compound & space group & system & theory & bulk modulus [GPa] \\
\hline
HfTaAlC & P3̄m1, #164 & P-3m1 order with 17% unlike pairs & PET-OMAD-S (machine-learned potential) & 153 \\
HfSiC₂ & P4̄m2, #115 & - & DFT (PBE) & 174 \\